Calculated properties

Within RPBE//rev-vdW-DF2, the reaction HCHO* → HCO* + H* on Ru(0001) precovered with 11.8 O per nm² (1.02 nm² cell) (remark: not checked against measurements) is found to have a reaction energy (each species adsorbed separately) of -0.02 eV. The reaction O-H* + O-ZrCl3* → (O)2ZrCl2* + HCl (later ligand exchange; following O-H* + ZrCl4 → O-ZrCl3* + HCl; the grafted Zr is bonded to one O and two OH of the surface) on hydroxylated (0001) surface of hexagonal La2O3 with 10.0 OH groups per nm² (1.20 nm² cell) was studied in r2SCAN+rVV10 (remark: not checked against measurements), where its reaction energy (to the separated products, at the best site found) equals 1.84 eV. Within r2SCAN+rVV10//rev-vdW-DF2, the elementary step CH2CO* + * → CH2* + CO* on Ir(100) (remark: not checked against measurements) is found to have a reaction energy (each species adsorbed separately) of -0.65 eV. SiI2OCH(CH2N(CH3)2)(CH3)(ads) → dmap(ads) + SiI2(ads) on NiSi(010) with Ni/Si termination (axes b < a < c) (dmap: 1-dimethylamino-2-propoxide) was studied in rev-vdW-DF2 (remark: not checked against measurements; the surface itself rearranges), where its reaction energy (each species adsorbed separately) equals -0.57 eV. Within r2SCAN+rVV10//rev-vdW-DF2, the reaction Si3H8* → SiH3SiHSiH3* + H* on Si-terminated tetragonal MoSi2(112) precovered with 3.6 (Cp) per nm² (1.65 nm² cell) (remark: not checked against measurements; the layer rearranges into a higher form than its reference, and a lower one may exist; the search may have missed a lower arrangement of the layer) is found to have a reaction energy (each species adsorbed separately) of 0.25 eV. the reaction Zr(MeCp)2* → Zr(cyclo[C(CH2)CHCHCHCH])(MeCp)* + H* on Si-terminated ZrSi2(021) (axes c < a < b) was studied in rev-vdW-DF2 (remark: this method puts whole depositions too far uphill), where its reaction energy (each species adsorbed separately) equals -0.32 eV. Within r2SCAN+rVV10//rev-vdW-DF2, *CH3CH2CH3 → *CH3CHCH3 + *H over W(110) (remark: not checked against measurements) is found to have a reaction energy (each species adsorbed separately) of -0.65 eV. breakdown of CH3N(CH3)NH already adsorbed on Hf/N-terminated HfN(100) into N(CH3)2* and NH* was studied in rev-vdW-DF2 (remark: not checked against measurements), where its reaction energy (each species adsorbed separately) equals -1.00 eV. The reaction CH3* + H* → CH4(g) (recombinative desorption) at two neighbouring rebonded atoms at a step's foot (Si-CH3 and Ge-H) on Si(001)-(2×1):H surface with SB steps of the rebonded type, bare only at the reaction site (4.73 nm² cell) was studied in rev-vdW-DF2//r2SCAN+rVV10 (remark: not checked against measurements; a state with two lone dangling bonds may have a lower, spin-polarized form), where its reaction energy (to the separated products) equals 1.69 eV, its reaction energy (to the adsorbed products, before desorption) equals 1.56 eV and its desorption energy of the gaseous product equals 0.13 eV. Within r2SCAN+rVV10//rev-vdW-DF2, *CH3CHCHC → *CH2CHCHC + *H over Pt(111) (remark: not checked against measurements) is found to have a reaction energy (each species adsorbed separately) of -0.21 eV. the loss of one H atom from adsorbed CH3CH(CH2)NCHCNC(CH3)CH3 to the Co/Si-terminated CoSi2(110) surface, leaving CH3CH(CH)NCHCNC(CH3)CH3* and H* was studied in optB88-vdW//rev-vdW-DF2 (remark: not checked against measurements), where its reaction energy (each species adsorbed separately) equals 0.17 eV. Within rev-vdW-DF2//r2SCAN+rVV10, the etch step *NbO + *F → NbOF(g) (the Nb is an adatom, and takes F from the terrace) on F-covered Nb(110) (0.8 F atoms per nm² on the terrace) (1.23 nm² cell) (remark: not checked against measurements; its electronic state is in doubt) is found to have a reaction energy (to the adsorbed products, before desorption) of -0.28 eV. The etch step (*Si)(*SiH)2Si• + Br2(g) → (*Si)(*SiH)2SiBr + Br(g) (the dangling bond taking Br from Br2) on slab of Si(110) whose top-layer atoms are each capped with one H (1.25 nm² cell) was studied in r2SCAN+rVV10 (remark: not checked against measurements; without the halogen atom's spin-orbit coupling), where its reaction energy (from the separated reactants to the separated products) equals -1.42 eV and its reaction energy (from the separated reactants to the adsorbed products, before desorption) equals -1.92 eV. Within r2SCAN+rVV10//rev-vdW-DF2, the conversion of Hf(CH3)2* and H* to Hf(CH3)* and CH4* on the Si-terminated (210) facet of HfSi (unit cell with b < c < a) (remark: this method puts whole depositions too far uphill) is found to have a reaction energy (each species adsorbed separately) of 0.56 eV. Within rev-vdW-DF2, H elimination from adsorbed AlH(CH3)2 to adsorbed Al(CH3)2 on Al-terminated RuAl(100) carrying 3.1 Cp/nm² (1.61 nm² cell) (remark: this method puts whole depositions too far uphill; an adsorbed state may be short-lived) is found to have a reaction energy (each species adsorbed separately) of -0.06 eV. the dissociation of adsorbed CO into C and O adatoms on Rh(211) with 5.6 preadsorbed C atoms per nm² (1.07 nm² cell) was studied in r2SCAN+rVV10//rev-vdW-DF2 (remark: not checked against measurements; the surface itself rearranges; the layer has a lower arrangement that the search missed; the slab's lower magnetic state isn't used), where its reaction energy (each species adsorbed separately) equals 1.12 eV. The ligand transfer F* + SOCl2 → Cl* + SOFCl, which hands Cl to a top Ga atom (originally bonded to 5 F) on GaF3(01-12) surface at its five-coordinated site (2.01 nm² cell) was studied in RPBE//r2SCAN+rVV10 (remark: not checked against measurements; the ligand ends on another atom), where its reaction energy (from the separated reactants to the separated products) equals -0.11 eV and its desorption energy of the gaseous product equals -0.85 eV. The reaction H* + H* → H2(g) (recombinative desorption) at two top atoms that face each other across a trough (Ga-H and Sb-H) on otherwise adsorbate-free GaSb(110) surface (1.58 nm² cell) was studied in ωB97M-V//r2SCAN+rVV10 (remark: not checked against measurements), where its reaction energy (to the separated products) equals -0.32 eV, its reaction energy (to the adsorbed products, before desorption) equals -0.43 eV and its desorption energy of the gaseous product equals 0.11 eV. The ligand transfer F* + Al(CH3)2(OCH3) → OCH3* + AlF(CH3)2, which hands OCH3 to a top Zn atom (originally bonded to 4 F and 1 O) on fluorinated wurtzite ZnO (10-10) surface with an F coverage of 11.9 nm⁻² (1.34 nm² cell) was studied in RPBE//r2SCAN+rVV10 (remark: not checked against measurements; other bonds change too; the surface is metastable, as it has a lower form), where its reaction energy (from the separated reactants to the separated products) equals -0.44 eV, its reaction energy (from the separated reactants to the adsorbed products, before desorption) equals -1.05 eV and its desorption energy of the gaseous product equals 0.60 eV. The reaction O-H* + O-Ta(NtBu)(NEt2)2* → (O)2Ta(NtBu)(NEt2)* + HNEt2 (later ligand exchange; following O-H* + Ta(NtBu)(NEt2)3 → O-Ta(NtBu)(NEt2)2* + HNEt2; the grafted Ta is bonded to one O of the surface) on amorphous Ta2O5 with 4.7 OH per nm² (1.27 nm² cell) was studied in HSE06-D3(BJ)//r2SCAN+rVV10 (remark: not checked against measurements; may be largely strain; one patch of a glass that a learned potential made; other bonds change too; the starting surface has a lower form), where its reaction energy (to the separated products) equals 0.35 eV, its reaction energy (to the adsorbed products, before desorption) equals -0.21 eV and its desorption energy of the gaseous product equals 0.56 eV. the reaction NH3(a) + O(a) → NH2(a) + OH(a) on Al-terminated (110) D0₂₃-ZrAl3 was studied in optB88-vdW//rev-vdW-DF2 (remark: not checked against measurements), where its reaction energy (each species adsorbed separately) equals -0.34 eV. the elementary step SiIOCH(CH3)2* → SiOCH(CH3)2* + I* over the silicon-terminated (021) facet of C49-phase TiSi2 (axis convention a < c < b) was studied in RPBE//rev-vdW-DF2 (remark: not checked against measurements), where its reaction energy (each species adsorbed separately) equals -0.67 eV. Al(CH2CHCH2)(CH3)* → Al(CH2CHCH2)* + CH3* on Al-terminated NiAl(100) was studied in rev-vdW-DF2 (remark: this method puts whole depositions too far uphill), where its reaction energy (each species adsorbed separately) equals -0.45 eV. the reaction CH3OH* → CH2OH* + H* on Mo(110) precovered with 1.7 C6H6 per nm² (1.75 nm² cell) was studied in RPBE//rev-vdW-DF2 (remark: not checked against measurements), where its reaction energy (each species adsorbed separately) equals -0.26 eV. The reaction In(CH3)2* + H* → InCH3* + CH4(g) (elimination from an adsorbed fragment; the group's CH3 leaves with the other site's H) at two bonded surface atoms (Al-H and N-In(CH3)2) on otherwise adsorbate-free AlN(10-10) (1.23 nm² cell) was studied in rev-vdW-DF2//r2SCAN+rVV10 (remark: not checked against measurements; other bonds change too; the surface rearranged as it relaxed), where its reaction energy (to the separated products) equals -0.63 eV, its reaction energy (to the adsorbed products, before desorption) equals -0.94 eV and its desorption energy of the gaseous product equals 0.31 eV. Within r2SCAN+rVV10, the reaction As-Se + NH3 → As-NH2 + H-Se of one molecule with one As-Se bond in glassy As2Se3 (at one 2.42 Å bond picked as typical, with the attacked As bonded to 3 Se, and the leaving Se to 2 As at an angle of 100° to the bond) (remark: this method missed its lab check on reaction energies; a learned potential made the glass) is found to have a reaction energy (from the free gas and the empty glass, negative if favourable) of 1.25 eV. Within rev-vdW-DF2//r2SCAN+rVV10, the etch step (*N)SiF3 + HF(g) + HF(g) → *NH + HF(g) + SiF4(g) (HF breaking the last Si-N back bond, with a second HF as the proton's relay; once the site has reacted with 2 HF) on amorphous Si3N4 with 4.3 NH2 and 4.3 NH per nm² (at the Si that starts bonded to F at 1.57, F at 1.58, F at 1.59 and N at 1.68 Å, whose 1.68 Å bond breaks, 1.16 nm² cell) (remark: not checked against measurements; its edge-sharing tetrahedra may be unusually reactive; one patch of a glass that a learned potential made; one site of one small amorphous model; the by-product is still bonded; the reference surface relaxed to a lower form; the surface is metastable, as it has a lower form) is found to have a reaction energy (from the separated reactants to the adsorbed products, before desorption) of -1.17 eV. The etch step F(g) → F (on the site's own Ge), with the surface's Ge-Ge parted (the first reaction of F• near the Ge-Ge chain bond of (*Ge)(*GeH)GeF2; once the site has reacted with 1 HF) on Ge(110), with one H on each top Ge atom (1.36 nm² cell) was studied in rev-vdW-DF2//r2SCAN+rVV10 (remark: not checked against measurements), where its reaction energy (from the separated reactants to the product) equals -3.75 eV. Within RPBE//rev-vdW-DF2, the splitting of surface-bound Si3H8 into surface-bound SiH3SiHSiH3 and H on the Co/Si-terminated (100) face of CoSi already carrying 3.4 CO adsorbates per square nanometer (1.17 nm² cell) (remark: not checked against measurements; it may split as it lands; an adsorbate has partly split) is found to have a reaction energy (each species adsorbed separately) of -0.91 eV. Within rev-vdW-DF2//r2SCAN+rVV10, the ligand transfer F* + Al(C2H5)3 → C2H5* + AlF(C2H5)2, which hands C2H5 to a top Zr atom (originally bonded to 6 F) on β-ZrF4(100) (1.54 nm² cell) (remark: not checked against measurements; the product has a lower form) is found to have a reaction energy (from the separated reactants to the separated products) of 0.67 eV and a desorption energy of the gaseous product of 2.05 eV. adsorbed C2H5 → adsorbed CH3CH + adsorbed H on η2-CuAl(001) with Al/Cu termination, lattice axes labelled so that b < c < a was studied in rev-vdW-DF2 (remark: not checked against measurements), where its reaction energy (each species adsorbed separately) equals 0.54 eV. The reaction P-O + H2S → P-SH + H-O of one molecule with one P-O bond in BPSG oxide with atomic ratios B/Si = 3/14 and P/Si = 2/14 (simulation cell Si28B6P4O75) (at one 1.56 Å bond picked as typical, with the attacked P bonded to 4 O, and the leaving O to 1 P and 1 Si at an angle of 134° to the bond) was studied in r2SCAN on r2SCAN+rVV10 geometries (remark: the same calculation in r2SCAN+rVV10 missed its lab check on reaction energies; the glass is a bond-switching model), where its reaction energy (from the free gas and the empty glass, negative if favourable) equals 1.04 eV.